formula & space group & system & method & a-axis lattice constant [Å] & unit-cell parameter b [Å] & unit-cell parameter c [Å] & density [g/cc] & ⟨d$_{NN}$⟩ [Å] & shortest center-to-vertex distance in the F coordination polyhedron [Å] \\
\hline
orthorhombic Ba$_{2}$CuCrF$_{8}$ & Fmmm, #69 & (100) in-plane biaxial strain of -1.5% & GGA-PBE & 8.506 & 8.782 & 11.02 & 4.375 & 2.066 & 1.937 \\